DFT results

r2SCAN+rVV10 predicts that Ag2TeS [Cmc21] has a ratio of the second-greatest to the greatest of the three principal plasma energies of 1, a share of sunlight that a flat surface absorbs of 69 %, a transmittance of daylight through a film 200 nm thick of 1 %, a plasmonic quality −ε1/ε2 at 555 nm of 0.00, a reflectance at 555 nm of 32 % and a contrast of the reflectance between polarisations at 555 nm of 13 points.

DFT-r2SCAN gives a (311)-oriented surface of cubic WMo2Re intermetallic [Fm-3m] a surface energy of 3.42 J/m2.